Calculated properties

compound  space group  case  theory  result  measured
AlAsTe  Pnma  -  r2SCAN+rVV10  modulus of elasticity in shear 16 GPa; E-modulus 38 GPa  -
tetragonal Be2CaPt2  I4/mmm  (105)-oriented surface  DFT-LDA  work function Φ 3.63 eV  -
hexagonal HfI2  P63/mmc  -  HSE06+D3  enthalpy of formation -0.86 eV atom⁻¹  -
tetragonal Bi3Cl16Li3PbZn  P-4  -  r2SCAN+rVV10  energy above the lowest-energy combination of other phases 23 meV atom⁻¹  -
CsMoOBr2F3  C2/m  (111) surface  r2SCAN+rVV10  surface energy γ 0.18 J m⁻²  -
tetragonal N5Ti4Zn  I4/m  -  r2SCAN meta-GGA  plasma energy (minimum over polarisation directions) 3.93 eV; ratio of the second-largest to the largest principal plasma energy 0.62; solar absorptivity of a planar surface 46 %; visible light transmittance of a film 10 nm thick 67 %; plasmonic figure of merit −ε′/ε″ at 633 nm 0.44; reflectance (633 nm) 44 %  -
YCuZn12  Fm-3c  -  DFT-LDA  V/N 14.2 A^3/atom  -
triclinic Br8FGeNb3O3  P1  -  G0W0@r2SCAN (with r2SCAN's spin-orbit coupling added)  calculated direct bandgap Eg,dir (G0W0 with SOC) 1.98 eV; calculated G₀W₀+SOC gap difference Eg(direct) − Eg(fundamental) 0.07 eV  -
tetragonal B2GeMo3Sc2  I-42m  -  r2SCAN meta-GGA  magnetic moment per atom 0.00 μB per atom  -
orthorhombic Au2K2Mg  Immm  -  r2SCAN+rVV10, from the optical spectrum  conduction-electron plasma energy 5.13 eV  -
trigonal BaCa2O3  P-3m1  -  a fit to the RPA's screening (on r2SCAN's bands)  reciprocal screening length 1.40 Å⁻¹  -
indium arsenide (InAs)  -  (331)-oriented surface  r2SCAN+rVV10  surface energy γ 0.89 J m⁻²  InAs (F-43m): surface energy = 0.43 J/m² (single crystal, (110) face, indentation)
cubic IrSc3Se3  Pm-3m  -  r2SCAN meta-GGA  bulk modulus K 88 GPa  -
AlNOF4  Pbcm  -  r2SCAN+rVV10  density 2.84 g/cc; energy above the lowest-energy combination of other phases -26 meV atom⁻¹; cohesive energy Ec 4.61 eV atom⁻¹  -
Tl2SnSiTe4  P21/c  -  HSE06 hybrid DFT  calculated electronic band gap 1.34 eV  -
trigonal LaLi2Mg2Sb4Sc  P-3m1  -  r2SCAN meta-GGA  density 4.56 g/cc; energy above the lowest-energy combination of other phases 75 meV atom⁻¹; cohesive energy Ec 3.35 eV atom⁻¹; Fermi-level density of states 0.05 per eV per atom  -
rhombohedral NOTi3  R-3  (11-23)-oriented surface  r2SCAN meta-GGA  surface energy γ 1.89 J m⁻²  -
hexagonal MoN4V3  P-6m2  -  anisotropic Eliashberg theory in r2SCAN  superconducting transition temperature from anisotropic Eliashberg theory with the r2SCAN functional 0.0 K  -
orthorhombic HfN3Tm2  Immm  -  r2SCAN meta-GGA  plasma energy (minimum over polarisation directions) 5.42 eV; ratio of the second-largest to the largest principal plasma energy 0.97; solar absorptivity of a planar surface 37 %; visible light transmittance of a film 200 nm thick 23 %; plasmonic figure of merit −ε′/ε″ at 555 nm 0.00; reflectance (555 nm) 8 %  -
tetragonal BaFKNb2O5  P4/mmm  -  r2SCAN, from the Fermi surface  average plasma frequency 3.92 eV  -
rhombohedral CsMo2NaO4  R-3m  temperature: 300, mass of: Cs, mass: 39.0  Boltzmann equation in PET-OMat, on a structure that the potential relaxed and DFT didn't, with Cs's mass set to 39  MLIP-BTE ⟨κl⟩ at 300 K with one element assigned a different mass 5.56 W m-1 K-1; MLIP-BTE mean phonon thermal conductivity κph at 300 K with no isotopic disorder and the atomic mass of one element replaced 5.65 W m-1 K-1; average phonon linewidth-to-frequency ratio at 300 K from the Boltzmann transport equation using a machine-learned potential with the mass of one element altered 4.96 %; coherence fraction κC/κL at 300 K (MLIP, BTE, one element's mass changed) 4.88 %; four-phonon scattering fraction for heat-carrying phonons at 300 K (BTE, MLIP, one element's mass changed) 12.5 %; mean free path Λ50 at which the normalized cumulative κ_lat reaches 0.5 (BTE with an ML potential, one element's mass modified, T = 300 K) 7.5 nm  -
As2Se2S  R-3m  -  r2SCAN+rVV10  magnetic moment per atom 0.00 μB per atom  -
monoclinic Br2Cd4PSb  Pc  -  r2SCAN+rVV10  V/N 31.4 A^3/atom  -
monoclinic Bi2In4S9  P21/m  -  r2SCAN+rVV10  max. principal κL (300 K, BTE, r2SCAN) 1.46 W m-1 K-1  -